Simulation summary

compound & symmetry & theory & remark & net spin moment [μ_B/atom] \\
\hline
CrN & I4/mmm & HSE03 & - & 0.00 \\
ScTiFe₄ & F4̄3m & r2SCAN+rVV10 & doubtful & 1.13 \\